Relaxed structures from a DFT study of Si on C's site at the threading edge (a-type) dislocation in SiC (P63mc)

They can include metastable forms and reference structures, such as a clean host or a free molecule. Learned potentials proposed many of the starting structures, and made any amorphous part.

The defect in the dipole's cell (C239Si241, charge +1, net moment 1 μB), relaxed in r2SCAN:
480
Lattice="13.9724 -16.1839 0.0157 16.7774 16.1839 -0.0009 0 0 10.0766" pbc="T T T"
Si 19.739 -5.733 0.015
Si 22.879 -5.717 0.013
Si 3.005 -3.277 0.005
Si 8.894 -3.329 0.01
Si 11.84 -3.197 0.009
Si 14.88 -3.146 0.009
Si 18.011 -3.051 0.01
Si 9.936 -0.519 0.007
Si 12.947 -0.444 0.006
Si 16 -0.385 0.009
Si 26.524 -0.397 0.021
Si 29.607 -0.439 0.014
Si 19.127 -0.258 0.036
Si 4.057 2.11 0.014
Si 7.651 2.105 0.025
Si 10.848 2.248 0.004
Si 9.012 4.923 0.003
Si 16.813 13.041 0.001
Si 13.751 13.079 -0.001
Si 4.799 -0.778 0.078
Si 7.102 -0.8 0.11
C 5.951 -3.48 1.848
C 18.806 -0.141 1.841
C 19.746 2.539 1.838
C 14.859 -13.965 1.901
C 13.505 -11.273 1.899
C 16.637 -11.309 1.909
C 10.441 -11.245 1.888
C 8.998 -8.597 1.881
C 12.04 -8.602 1.892
C 15.117 -8.588 1.902
C 18.234 -8.555 1.909
C 21.331 -8.519 1.912
C 7.479 -6.015 1.875
C 10.496 -5.961 1.887
C 13.522 -5.904 1.897
C 16.606 -5.846 1.901
C 19.751 -5.7 1.915
C 22.878 -5.7 1.914
C 8.894 -3.359 1.886
C 3.017 -3.274 1.887
C 11.839 -3.222 1.898
C 14.868 -3.167 1.902
C 17.988 -3.06 1.911
C 24.61 -3.058 1.91
C 21.345 -2.837 1.876
C 4.667 -0.69 1.927
C 7.274 -0.749 1.941
C 1.837 -0.496 1.876
C 10.017 -0.538 1.886
C 12.95 -0.454 1.891
C 15.942 -0.395 1.895
C 26.553 -0.407 1.908
C 29.6 -0.444 1.9
C 23.508 -0.29 1.885
C 4.121 2.095 1.898
C 7.516 2.066 1.907
C 10.778 2.223 1.895
C 13.877 2.3 1.884
C 25.524 2.322 1.878
C 28.534 2.255 1.893
C 16.845 2.397 1.864
C 22.612 2.481 1.851
C 5.825 4.825 1.895
C 8.979 4.902 1.903
C 12.102 4.986 1.892
C 15.16 5.035 1.881
C 24.201 5.022 1.873
C 18.168 5.086 1.87
C 21.187 5.117 1.868
C 22.723 7.638 1.873
C 10.463 7.698 1.896
C 13.563 7.703 1.887
C 16.615 7.706 1.88
C 19.652 7.678 1.874
C 21.197 10.206 1.872
C 18.175 10.32 1.881
C 12.051 10.399 1.888
C 15.137 10.373 1.885
C 16.816 13.026 1.887
C 13.763 13.064 1.89
Si 21.69 -0.894 2.336
Si 13.228 -14.859 2.528
Si 11.933 -12.157 2.525
Si 15.028 -12.182 2.525
Si 10.504 -9.487 2.523
Si 13.566 -9.493 2.527
Si 16.671 -9.491 2.528
Si 19.79 -9.499 2.527
Si 8.995 -6.862 2.522
Si 5.944 -6.828 2.519
Si 12.022 -6.836 2.525
Si 15.083 -6.789 2.527
Si 18.203 -6.705 2.528
Si 21.316 -6.653 2.529
Si 4.444 -4.26 2.514
Si 7.447 -4.299 2.515
Si 10.408 -4.21 2.523
Si 13.394 -4.12 2.527
Si 16.482 -4.045 2.529
Si 26.133 -3.997 2.532
Si 19.694 -3.812 2.526
Si 22.93 -3.841 2.521
Si 5.964 -1.782 2.511
Si 8.711 -1.611 2.524
Si 3.186 -1.514 2.533
Si 11.551 -1.436 2.523
Si 14.526 -1.379 2.523
Si 17.591 -1.287 2.528
Si 24.925 -1.284 2.527
Si 28.018 -1.345 2.531
Si 5.741 0.957 2.469
Si 9.289 1.189 2.507
Si 2.385 1.251 2.506
Si 12.434 1.324 2.515
Si 15.463 1.388 2.514
Si 26.951 1.366 2.526
Si 18.379 1.541 2.493
Si 23.976 1.469 2.508
Si 21.148 1.574 2.473
Si 4.219 3.913 2.502
Si 7.426 3.902 2.502
Si 10.594 4.028 2.512
Si 13.681 4.093 2.514
Si 25.667 4.086 2.518
Si 16.699 4.155 2.508
Si 22.663 4.21 2.509
Si 19.696 4.25 2.505
Si 8.927 6.739 2.517
Si 12.032 6.791 2.517
Si 15.101 6.807 2.515
Si 18.134 6.824 2.513
Si 21.182 6.832 2.516
Si 24.234 6.758 2.516
Si 19.664 9.403 2.517
Si 10.468 9.527 2.515
Si 13.584 9.488 2.516
Si 16.64 9.461 2.517
Si 15.257 12.143 2.518
Si 18.265 12.069 2.52
Si 17.069 14.801 2.517
C 5.948 -1.871 4.328
C 13.276 -14.865 4.427
C 11.953 -12.165 4.421
C 15.045 -12.186 4.425
C 10.511 -9.495 4.414
C 13.574 -9.5 4.422
C 16.676 -9.495 4.43
C 19.792 -9.513 4.437
C 8.996 -6.876 4.405
C 5.939 -6.84 4.399
C 12.021 -6.849 4.416
C 15.079 -6.797 4.427
C 18.199 -6.719 4.436
C 21.314 -6.667 4.439
C 4.437 -4.289 4.386
C 7.447 -4.331 4.391
C 10.403 -4.238 4.406
C 13.371 -4.137 4.421
C 16.459 -4.058 4.433
C 26.141 -3.999 4.435
C 19.675 -3.842 4.446
C 22.91 -3.83 4.445
C 8.738 -1.691 4.403
C 3.229 -1.536 4.407
C 11.51 -1.464 4.417
C 14.478 -1.404 4.417
C 28.066 -1.358 4.426
C 17.535 -1.317 4.416
C 24.971 -1.291 4.424
C 5.676 1.048 4.416
C 9.261 1.184 4.424
C 2.421 1.255 4.418
C 12.384 1.31 4.42
C 15.415 1.365 4.414
C 27.001 1.357 4.421
C 18.346 1.508 4.398
C 21.185 1.543 4.354
C 24.044 1.484 4.405
C 4.222 3.923 4.413
C 7.416 3.876 4.417
C 10.579 4.015 4.416
C 13.662 4.076 4.413
C 16.687 4.13 4.405
C 25.685 4.082 4.412
C 19.692 4.219 4.386
C 22.67 4.198 4.388
C 8.92 6.723 4.42
C 12.023 6.782 4.417
C 15.095 6.794 4.41
C 18.13 6.807 4.398
C 21.178 6.82 4.394
C 24.235 6.751 4.402
C 19.659 9.389 4.396
C 10.463 9.524 4.422
C 13.586 9.482 4.415
C 16.644 9.451 4.405
C 15.277 12.133 4.41
C 18.281 12.058 4.4
C 17.118 14.784 4.412
Si 21.282 -0.42 4.528
Si 14.892 -13.971 5.049
Si 13.52 -11.28 5.045
Si 16.642 -11.318 5.042
Si 10.458 -11.248 5.045
Si 8.999 -8.605 5.042
Si 12.041 -8.611 5.045
Si 15.115 -8.597 5.046
Si 18.23 -8.579 5.049
Si 7.474 -6.034 5.041
Si 10.488 -5.98 5.043
Si 13.508 -5.917 5.046
Si 5.945 -3.526 5.046
Si 8.882 -3.417 5.048
Si 3.042 -3.29 5.034
Si 11.805 -3.24 5.044
Si 14.824 -3.179 5.047
Si 4.782 -0.71 5.002
Si 12.882 -0.47 5.049
Si 15.87 -0.404 5.046
Si 7.502 2.02 5.039
Si 4.12 2.107 5.023
Si 10.75 2.213 5.04
Si 13.841 2.283 5.042
Si 16.822 2.368 5.046
Si 19.748 2.49 5.027
Si 22.636 2.468 5.023
Si 5.823 4.807 5.033
Si 8.97 4.871 5.029
Si 12.09 4.97 5.034
Si 15.151 5.018 5.035
Si 24.208 5.018 5.037
Si 18.163 5.068 5.031
Si 21.183 5.1 5.026
Si 22.717 7.628 5.036
Si 10.461 7.677 5.035
Si 13.564 7.693 5.036
Si 16.617 7.695 5.034
Si 19.651 7.668 5.034
Si 21.193 10.191 5.037
Si 18.185 10.312 5.034
Si 12.063 10.394 5.039
Si 15.151 10.365 5.036
Si 16.85 13.017 5.036
Si 13.8 13.059 5.037
Si 21.329 -8.547 5.051
Si 16.588 -5.859 5.051
Si 19.733 -5.764 5.055
Si 22.879 -5.741 5.057
Si 17.933 -3.07 5.06
Si 24.64 -3.046 5.061
Si 7.25 -1.011 5.096
Si 9.947 -0.558 5.065
Si 1.917 -0.506 5.058
Si 29.669 -0.451 5.056
Si 26.63 -0.404 5.054
Si 18.813 -0.183 5.059
Si 23.653 -0.205 5.109
Si 28.576 2.247 5.05
Si 25.574 2.329 5.052
Si 21.284 -3.074 5.153
C 14.877 -13.966 6.943
C 13.511 -11.268 6.935
C 16.633 -11.306 6.938
C 10.449 -11.241 6.93
C 9.005 -8.58 6.921
C 12.04 -8.594 6.931
C 15.115 -8.586 6.939
C 18.232 -8.573 6.947
C 21.332 -8.537 6.95
C 7.48 -6.001 6.915
C 10.488 -5.946 6.925
C 13.513 -5.898 6.935
C 16.603 -5.851 6.946
C 5.947 -3.502 6.907
C 3.037 -3.286 6.903
C 8.861 -3.349 6.914
C 11.803 -3.218 6.928
C 14.843 -3.167 6.936
C 17.975 -3.077 6.95
C 24.602 -3.055 6.95
C 5.127 -0.786 6.876
C 6.763 -0.807 6.891
C 2.04 -0.511 6.939
C 9.794 -0.544 6.943
C 12.854 -0.464 6.935
C 29.691 -0.45 6.943
C 15.887 -0.415 6.929
C 26.623 -0.412 6.94
C 18.893 -0.314 6.92
C 4.116 2.115 6.927
C 7.585 2.095 6.937
C 10.793 2.235 6.935
C 13.874 2.294 6.931
C 25.542 2.314 6.935
C 28.558 2.252 6.938
C 16.869 2.354 6.926
C 22.639 2.534 6.884
C 19.76 2.55 6.888
C 5.834 4.803 6.934
C 8.995 4.909 6.925
C 12.11 4.991 6.926
C 15.168 5.028 6.922
C 18.169 5.099 6.908
C 24.211 5.051 6.914
C 21.187 5.16 6.893
C 10.467 7.695 6.93
C 13.568 7.707 6.926
C 16.618 7.716 6.917
C 19.649 7.699 6.909
C 22.724 7.663 6.911
C 21.194 10.216 6.91
C 18.181 10.33 6.914
C 12.052 10.404 6.931
C 15.146 10.381 6.923
C 16.847 13.029 6.919
C 13.782 13.067 6.925
C 19.741 -5.738 6.951
C 22.873 -5.716 6.953
C 21.285 -2.863 6.995
C 23.612 -0.313 6.963
Si 4.573 -2.496 7.546
Si 18.262 3.369 7.55
Si 21.202 3.468 7.542
Si 16.531 -13.109 7.571
Si 13.371 -13.044 7.57
Si 11.998 -10.363 7.566
Si 15.087 -10.389 7.567
Si 18.231 -10.43 7.57
Si 8.97 -10.313 7.562
Si 7.488 -7.715 7.56
Si 10.52 -7.702 7.564
Si 13.565 -7.688 7.566
Si 16.656 -7.672 7.569
Si 19.77 -7.614 7.574
Si 22.875 -7.582 7.574
Si 5.952 -5.185 7.562
Si 8.956 -5.095 7.566
Si 11.958 -5.003 7.564
Si 15.01 -4.965 7.567
Si 18.114 -4.889 7.571
Si 24.491 -4.856 7.572
Si 21.299 -4.793 7.593
Si 7.333 -2.544 7.569
Si 10.234 -2.327 7.565
Si 13.24 -2.254 7.564
Si 16.302 -2.197 7.568
Si 26.269 -2.183 7.573
Si 19.456 -2.06 7.578
Si 23.1 -2.066 7.579
Si 3.759 0.34 7.568
Si 8.08 0.339 7.587
Si 0.572 0.447 7.562
Si 11.222 0.456 7.57
Si 14.277 0.515 7.567
Si 28.232 0.486 7.574
Si 17.273 0.592 7.571
Si 25.209 0.561 7.593
Si 22.347 0.846 7.555
Si 20.106 0.868 7.551
Si 5.844 2.929 7.571
Si 9.125 3.097 7.559
Si 12.277 3.197 7.56
Si 27.095 3.185 7.57
Si 15.321 3.254 7.56
Si 24.141 3.325 7.556
Si 7.39 5.779 7.556
Si 10.521 5.869 7.555
Si 13.618 5.919 7.555
Si 16.65 5.964 7.553
Si 19.664 5.984 7.553
Si 22.718 5.952 7.555
Si 21.189 8.505 7.556
Si 12.023 8.603 7.556
Si 15.102 8.609 7.555
Si 18.145 8.586 7.554
Si 19.726 11.154 7.555
Si 13.638 11.287 7.556
Si 16.705 11.26 7.555
Si 18.424 13.899 7.555
Si 15.387 13.961 7.555
C 8.958 -10.309 9.444
C 7.491 -7.7 9.44
C 5.957 -5.154 9.433
C 8.974 -5.076 9.449
C 4.516 -2.481 9.428
C 7.392 -2.501 9.436
C 3.567 0.371 9.436
C 8.277 0.381 9.444
C 17.422 0.609 9.443
C 20.409 0.874 9.427
C 22.047 0.852 9.432
C 15.363 3.272 9.443
C 24.108 3.324 9.426
C 18.299 3.378 9.417
C 21.206 3.516 9.407
C 13.631 5.932 9.45
C 16.662 5.971 9.439
C 19.667 6.002 9.431
C 22.723 5.968 9.432
C 21.194 8.517 9.437
C 15.1 8.618 9.447
C 18.141 8.595 9.441
C 19.712 11.161 9.443
C 16.687 11.27 9.448
C 18.372 13.912 9.446
C 14.441 -15.723 9.461
C 16.501 -13.098 9.474
C 13.332 -13.035 9.464
C 11.985 -10.355 9.457
C 15.077 -10.379 9.468
C 18.232 -10.425 9.476
C 10.522 -7.693 9.451
C 13.568 -7.676 9.462
C 16.663 -7.661 9.47
C 19.772 -7.591 9.479
C 22.875 -7.563 9.478
C 11.977 -4.985 9.459
C 15.033 -4.949 9.464
C 18.135 -4.871 9.472
C 21.302 -4.762 9.485
C 24.474 -4.846 9.472
C 10.288 -2.301 9.454
C 13.297 -2.236 9.461
C 16.367 -2.182 9.469
C 26.212 -2.177 9.472
C 19.546 -2.059 9.484
C 23.026 -2.071 9.472
C 11.334 0.48 9.452
C 14.377 0.532 9.456
C 28.141 0.494 9.465
C 25.065 0.568 9.47
C 5.849 2.893 9.469
C 9.159 3.118 9.466
C 12.319 3.215 9.457
C 27.054 3.193 9.453
C 7.391 5.789 9.463
C 10.532 5.885 9.46
C 12.021 8.613 9.454
C 13.618 11.297 9.452
C 15.335 13.97 9.45
Si 14.827 -13.96 10.088
Si 13.491 -11.261 10.086
Si 16.617 -11.301 10.089
Si 10.43 -11.23 10.082
Si 8.998 -8.572 10.079
Si 12.036 -8.586 10.083
Si 15.11 -8.579 10.085
Si 18.23 -8.568 10.087
Si 21.332 -8.53 10.09
Si 7.481 -5.978 10.08
Si 10.497 -5.937 10.082
Si 13.524 -5.885 10.083
Si 16.611 -5.838 10.083
Si 5.948 -3.438 10.063
Si 24.577 -3.041 10.087
Si 21.298 -2.885 10.059
Si 1.908 -0.498 10.07
Si 23.383 -0.274 10.087
Si 13.93 2.311 10.075
Si 25.487 2.331 10.079
Si 28.508 2.262 10.085
Si 16.927 2.377 10.063
Si 22.58 2.534 10.061
Si 19.819 2.557 10.052
Si 5.833 4.802 10.073
Si 12.131 5.003 10.076
Si 15.188 5.043 10.071
Si 18.19 5.108 10.069
Si 24.194 5.053 10.073
Si 21.191 5.183 10.074
Si 10.476 7.702 10.075
Si 13.574 7.716 10.073
Si 16.623 7.722 10.073
Si 19.654 7.715 10.074
Si 22.728 7.676 10.075
Si 21.199 10.238 10.076
Si 18.172 10.336 10.076
Si 12.048 10.412 10.072
Si 15.138 10.39 10.074

The defect in the dipole's cell (C239Si241, charge +1, net moment 1 μB), relaxed in r2SCAN:
480
Lattice="13.9724 -16.1839 0.0157 16.7774 16.1839 -0.0009 0 0 10.0766" pbc="T T T"
Si 7.487 -5.97 0.006
Si 3.009 -3.267 0.007
Si 8.903 -3.328 0.01
Si 11.851 -3.199 0.009
Si 9.943 -0.523 0.007
Si 4.047 2.11 0.01
Si 7.649 2.097 0.023
Si 22.552 2.531 0.015
Si 19.822 2.578 0.011
Si 21.186 5.211 0.013
Si 19.651 7.734 0.005
Si 18.173 10.349 0.002
Si 16.814 13.047 0
Si 4.805 -0.771 0.076
Si 7.111 -0.8 0.112
Si 19.138 -0.261 0.073
C 14.838 -13.965 1.899
C 10.419 -11.256 1.89
C 13.49 -11.277 1.898
C 16.625 -11.312 1.907
C 8.999 -8.592 1.884
C 12.035 -8.608 1.893
C 15.115 -8.59 1.9
C 18.234 -8.567 1.905
C 21.334 -8.549 1.907
C 7.486 -6.006 1.877
C 10.504 -5.962 1.888
C 13.529 -5.907 1.895
C 16.619 -5.846 1.898
C 22.921 -5.804 1.898
C 19.765 -5.732 1.909
C 5.958 -3.471 1.85
C 8.907 -3.362 1.885
C 3.023 -3.262 1.888
C 11.85 -3.224 1.897
C 14.882 -3.166 1.901
C 21.461 -3.051 1.871
C 24.633 -3.096 1.905
C 18.015 -3.043 1.908
C 7.291 -0.756 1.938
C 4.675 -0.68 1.925
C 1.838 -0.491 1.874
C 10.024 -0.544 1.885
C 12.949 -0.456 1.888
C 15.928 -0.391 1.884
C 26.564 -0.418 1.891
C 29.601 -0.444 1.895
C 23.527 -0.336 1.869
C 18.85 -0.119 1.936
C 4.103 2.098 1.896
C 7.505 2.057 1.904
C 10.777 2.212 1.894
C 28.504 2.248 1.893
C 13.88 2.296 1.885
C 25.473 2.296 1.888
C 16.832 2.42 1.864
C 22.577 2.501 1.911
C 19.724 2.63 1.886
C 5.818 4.813 1.893
C 8.979 4.881 1.9
C 12.108 4.967 1.891
C 15.155 5.042 1.883
C 24.195 5.035 1.877
C 18.145 5.131 1.875
C 21.184 5.156 1.881
C 10.479 7.653 1.89
C 13.566 7.695 1.887
C 16.608 7.726 1.883
C 19.65 7.702 1.881
C 22.727 7.658 1.88
C 21.201 10.22 1.876
C 18.178 10.335 1.883
C 12.064 10.375 1.887
C 15.141 10.378 1.885
C 16.821 13.034 1.887
C 13.773 13.06 1.886
Si 13.206 -14.86 2.526
Si 11.915 -12.163 2.525
Si 15.014 -12.183 2.523
Si 10.497 -9.493 2.525
Si 13.563 -9.495 2.526
Si 16.669 -9.494 2.525
Si 19.789 -9.514 2.525
Si 9.002 -6.855 2.524
Si 5.951 -6.808 2.524
Si 12.028 -6.839 2.525
Si 15.093 -6.788 2.525
Si 18.214 -6.716 2.525
Si 21.332 -6.695 2.528
Si 7.455 -4.29 2.517
Si 4.45 -4.244 2.516
Si 10.42 -4.211 2.523
Si 13.407 -4.122 2.526
Si 16.505 -4.04 2.527
Si 23.004 -4.009 2.531
Si 26.156 -4.022 2.532
Si 19.736 -3.86 2.537
Si 5.974 -1.771 2.512
Si 8.721 -1.618 2.522
Si 3.192 -1.501 2.534
Si 11.555 -1.438 2.522
Si 14.52 -1.377 2.519
Si 22.076 -1.377 2.549
Si 17.539 -1.261 2.525
Si 24.976 -1.312 2.522
Si 28.027 -1.349 2.528
Si 5.715 0.974 2.47
Si 9.284 1.177 2.506
Si 2.368 1.257 2.505
Si 12.436 1.318 2.514
Si 15.463 1.39 2.514
Si 23.914 1.429 2.523
Si 26.918 1.353 2.523
Si 18.355 1.608 2.503
Si 4.207 3.913 2.501
Si 7.42 3.892 2.5
Si 10.595 4.014 2.511
Si 13.683 4.086 2.515
Si 25.643 4.07 2.521
Si 16.69 4.179 2.514
Si 19.67 4.339 2.519
Si 22.661 4.258 2.524
Si 8.932 6.714 2.515
Si 12.042 6.766 2.516
Si 15.101 6.814 2.518
Si 24.236 6.774 2.523
Si 18.123 6.862 2.521
Si 21.184 6.872 2.525
Si 19.666 9.427 2.523
Si 10.497 9.464 2.514
Si 13.594 9.479 2.517
Si 16.641 9.478 2.52
Si 15.265 12.147 2.518
Si 18.271 12.084 2.522
Si 17.071 14.808 2.515
Si 21.104 1.808 2.716
Si 20.284 -0.26 3.201
C 5.954 -1.859 4.328
C 13.237 -14.863 4.425
C 11.929 -12.171 4.42
C 15.029 -12.186 4.423
C 10.5 -9.505 4.416
C 13.569 -9.502 4.421
C 16.675 -9.495 4.428
C 19.792 -9.524 4.433
C 9.002 -6.87 4.407
C 12.026 -6.853 4.417
C 5.947 -6.816 4.403
C 15.089 -6.794 4.425
C 18.216 -6.716 4.432
C 21.33 -6.692 4.435
C 4.443 -4.272 4.388
C 7.456 -4.321 4.392
C 10.414 -4.239 4.406
C 13.384 -4.137 4.42
C 16.485 -4.046 4.43
C 22.998 -3.984 4.444
C 26.172 -4.02 4.432
C 19.733 -3.816 4.44
C 8.748 -1.695 4.402
C 3.233 -1.522 4.408
C 11.514 -1.465 4.416
C 14.473 -1.395 4.415
C 28.066 -1.356 4.423
C 17.488 -1.281 4.419
C 22.057 -1.329 4.382
C 24.997 -1.301 4.419
C 5.654 1.057 4.415
C 9.264 1.178 4.423
C 2.399 1.262 4.416
C 12.401 1.308 4.419
C 26.92 1.348 4.419
C 15.459 1.377 4.416
C 23.832 1.426 4.41
C 18.42 1.61 4.413
C 4.21 3.924 4.411
C 7.412 3.867 4.415
C 10.584 4.004 4.415
C 13.673 4.071 4.415
C 25.642 4.059 4.416
C 16.689 4.162 4.412
C 19.683 4.324 4.398
C 22.652 4.258 4.401
C 8.926 6.704 4.418
C 12.039 6.758 4.416
C 15.101 6.802 4.412
C 18.126 6.847 4.406
C 24.234 6.766 4.409
C 21.18 6.875 4.402
C 19.662 9.417 4.4
C 10.496 9.465 4.419
C 13.601 9.472 4.414
C 16.649 9.469 4.408
C 15.288 12.139 4.41
C 18.287 12.075 4.401
C 17.117 14.794 4.411
Si 14.866 -13.969 5.047
Si 10.433 -11.263 5.046
Si 13.504 -11.283 5.044
Si 16.632 -11.316 5.04
Si 9.001 -8.597 5.046
Si 12.038 -8.617 5.045
Si 15.116 -8.597 5.044
Si 18.235 -8.576 5.044
Si 21.333 -8.559 5.046
Si 7.483 -6.02 5.044
Si 10.498 -5.978 5.045
Si 13.518 -5.918 5.044
Si 16.608 -5.854 5.046
Si 19.761 -5.74 5.043
Si 5.954 -3.515 5.047
Si 8.895 -3.416 5.05
Si 3.048 -3.275 5.036
Si 11.818 -3.24 5.043
Si 14.841 -3.175 5.042
Si 24.658 -3.09 5.045
Si 17.971 -3.048 5.049
Si 4.789 -0.696 5.003
Si 12.886 -0.473 5.049
Si 15.871 -0.407 5.049
Si 26.609 -0.425 5.048
Si 23.527 -0.348 5.047
Si 18.804 -0.137 5.005
Si 7.498 2.017 5.04
Si 4.103 2.113 5.022
Si 10.757 2.207 5.039
Si 28.526 2.242 5.047
Si 13.861 2.282 5.042
Si 25.465 2.298 5.05
Si 19.811 2.628 5.05
Si 22.504 2.55 5.042
Si 5.818 4.802 5.03
Si 8.97 4.86 5.027
Si 12.098 4.956 5.034
Si 15.148 5.03 5.04
Si 18.145 5.119 5.048
Si 21.179 5.177 5.046
Si 10.477 7.647 5.033
Si 13.567 7.687 5.037
Si 16.611 7.718 5.04
Si 19.646 7.705 5.042
Si 22.725 7.659 5.045
Si 21.198 10.211 5.042
Si 18.186 10.333 5.038
Si 12.075 10.372 5.035
Si 15.154 10.372 5.037
Si 16.853 13.027 5.036
Si 13.807 13.056 5.034
Si 22.92 -5.795 5.053
Si 21.445 -2.979 5.068
Si 7.264 -1.017 5.099
Si 9.954 -0.561 5.065
Si 1.913 -0.499 5.057
Si 29.659 -0.451 5.054
Si 16.85 2.413 5.059
Si 24.201 5.039 5.051
C 14.857 -13.966 6.94
C 10.43 -11.25 6.931
C 13.497 -11.272 6.934
C 16.623 -11.308 6.935
C 9.003 -8.578 6.925
C 12.036 -8.599 6.931
C 15.114 -8.588 6.937
C 18.234 -8.579 6.943
C 21.334 -8.555 6.945
C 7.486 -5.993 6.918
C 10.495 -5.946 6.926
C 13.52 -5.9 6.934
C 16.614 -5.85 6.942
C 19.753 -5.745 6.941
C 5.954 -3.494 6.908
C 3.041 -3.275 6.905
C 8.87 -3.347 6.915
C 11.814 -3.219 6.927
C 14.858 -3.166 6.933
C 18.002 -3.069 6.946
C 24.605 -3.07 6.942
C 5.131 -0.781 6.876
C 6.769 -0.805 6.89
C 2.035 -0.506 6.939
C 9.802 -0.548 6.942
C 12.864 -0.466 6.935
C 15.899 -0.411 6.934
C 26.604 -0.421 6.936
C 29.68 -0.45 6.941
C 18.941 -0.312 6.876
C 23.557 -0.338 6.922
C 4.103 2.115 6.926
C 7.585 2.09 6.937
C 10.799 2.227 6.934
C 28.527 2.246 6.934
C 13.885 2.291 6.93
C 25.495 2.299 6.929
C 16.882 2.361 6.937
C 22.597 2.545 6.895
C 19.775 2.576 6.905
C 5.829 4.794 6.931
C 8.996 4.896 6.923
C 12.115 4.98 6.926
C 15.171 5.031 6.926
C 18.165 5.118 6.923
C 24.199 5.055 6.927
C 21.182 5.186 6.912
C 10.475 7.673 6.928
C 13.571 7.701 6.926
C 16.617 7.727 6.922
C 19.647 7.719 6.916
C 22.725 7.68 6.918
C 21.197 10.23 6.914
C 18.183 10.343 6.917
C 12.059 10.391 6.929
C 15.149 10.385 6.924
C 16.848 13.036 6.919
C 13.783 13.065 6.922
C 22.888 -5.752 6.951
C 21.321 -2.886 6.962
Si 4.579 -2.488 7.547
Si 16.517 -13.11 7.569
Si 13.349 -13.049 7.566
Si 11.985 -10.369 7.565
Si 15.078 -10.391 7.565
Si 18.226 -10.434 7.566
Si 8.962 -10.311 7.568
Si 7.492 -7.704 7.566
Si 10.522 -7.701 7.565
Si 13.565 -7.691 7.564
Si 16.66 -7.673 7.565
Si 19.777 -7.618 7.564
Si 5.958 -5.176 7.565
Si 8.964 -5.091 7.568
Si 11.968 -5.003 7.563
Si 15.022 -4.966 7.563
Si 18.135 -4.889 7.562
Si 24.494 -4.875 7.564
Si 21.317 -4.795 7.565
Si 7.342 -2.542 7.57
Si 10.245 -2.328 7.565
Si 13.253 -2.255 7.562
Si 16.324 -2.199 7.564
Si 26.261 -2.196 7.565
Si 19.512 -2.071 7.558
Si 23.082 -2.094 7.565
Si 3.755 0.343 7.567
Si 8.086 0.338 7.587
Si 0.561 0.447 7.56
Si 11.229 0.451 7.57
Si 14.288 0.512 7.567
Si 25.165 0.532 7.566
Si 28.212 0.478 7.569
Si 17.3 0.582 7.564
Si 22.331 0.838 7.555
Si 20.112 0.878 7.561
Si 5.837 2.926 7.569
Si 9.126 3.09 7.557
Si 12.283 3.189 7.559
Si 27.062 3.171 7.564
Si 15.324 3.255 7.564
Si 24.116 3.325 7.561
Si 18.26 3.387 7.559
Si 21.195 3.501 7.582
Si 7.388 5.768 7.552
Si 10.524 5.853 7.554
Si 13.616 5.915 7.557
Si 16.641 5.978 7.561
Si 19.657 6.009 7.567
Si 22.717 5.973 7.569
Si 21.189 8.522 7.563
Si 8.908 8.581 7.553
Si 12.024 8.591 7.554
Si 15.098 8.614 7.557
Si 18.141 8.603 7.559
Si 19.728 11.167 7.558
Si 13.637 11.285 7.554
Si 16.704 11.268 7.556
Si 18.424 13.906 7.556
Si 15.383 13.962 7.553
C 8.948 -10.309 9.448
C 7.493 -7.692 9.444
C 5.963 -5.147 9.436
C 4.523 -2.475 9.429
C 7.4 -2.501 9.436
C 3.565 0.37 9.434
C 8.285 0.377 9.442
C 11.34 0.475 9.45
C 15.366 3.273 9.445
C 24.079 3.319 9.444
C 18.304 3.389 9.433
C 21.2 3.537 9.438
C 16.655 5.982 9.444
C 19.662 6.02 9.442
C 22.719 5.983 9.442
C 21.195 8.529 9.443
C 15.097 8.621 9.449
C 18.138 8.607 9.446
C 19.715 11.17 9.446
C 13.618 11.293 9.45
C 16.687 11.277 9.449
C 18.374 13.917 9.446
C 15.334 13.969 9.448
C 14.434 -15.724 9.458
C 16.486 -13.101 9.472
C 13.311 -13.04 9.462
C 11.97 -10.362 9.457
C 15.067 -10.383 9.466
C 18.226 -10.434 9.473
C 10.522 -7.694 9.453
C 13.566 -7.681 9.461
C 16.665 -7.665 9.467
C 19.777 -7.607 9.472
C 8.981 -5.075 9.45
C 11.984 -4.987 9.458
C 15.041 -4.952 9.462
C 18.151 -4.875 9.468
C 24.481 -4.868 9.466
C 21.32 -4.798 9.464
C 10.298 -2.303 9.454
C 13.308 -2.238 9.46
C 16.381 -2.184 9.465
C 26.213 -2.189 9.466
C 19.578 -2.06 9.498
C 23.035 -2.094 9.468
C 14.383 0.532 9.454
C 25.04 0.548 9.454
C 28.129 0.488 9.459
C 17.445 0.601 9.456
C 20.405 0.888 9.463
C 22.043 0.854 9.451
C 5.841 2.885 9.466
C 9.16 3.106 9.465
C 12.323 3.205 9.456
C 27.023 3.181 9.453
C 7.39 5.77 9.459
C 10.536 5.864 9.457
C 13.63 5.926 9.451
C 8.91 8.585 9.454
C 12.022 8.599 9.452
Si 14.811 -13.961 10.086
Si 13.479 -11.265 10.084
Si 16.608 -11.304 10.087
Si 10.414 -11.239 10.082
Si 8.997 -8.568 10.082
Si 12.033 -8.59 10.083
Si 15.11 -8.581 10.083
Si 18.232 -8.576 10.083
Si 21.334 -8.551 10.085
Si 10.504 -5.937 10.083
Si 13.531 -5.887 10.082
Si 16.623 -5.839 10.08
Si 19.754 -5.751 10.083
Si 22.893 -5.76 10.076
Si 5.954 -3.43 10.065
Si 14.894 -3.149 10.084
Si 18.033 -3.054 10.085
Si 24.587 -3.065 10.082
Si 21.342 -2.946 10.063
Si 1.906 -0.494 10.068
Si 12.952 -0.446 10.081
Si 16.001 -0.389 10.078
Si 26.515 -0.409 10.081
Si 29.601 -0.44 10.086
Si 23.372 -0.304 10.079
Si 10.85 2.239 10.079
Si 13.933 2.306 10.075
Si 25.457 2.308 10.08
Si 28.485 2.254 10.083
Si 16.927 2.38 10.062
Si 5.828 4.792 10.07
Si 9.011 4.908 10.077
Si 12.133 4.99 10.075
Si 15.185 5.046 10.074
Si 18.181 5.128 10.076
Si 24.185 5.058 10.078
Si 10.482 7.677 10.071
Si 13.574 7.71 10.074
Si 16.618 7.735 10.077
Si 22.73 7.693 10.082
Si 21.202 10.251 10.08
Si 12.052 10.397 10.07
Si 15.138 10.393 10.074
Si 13.753 13.075 10.072
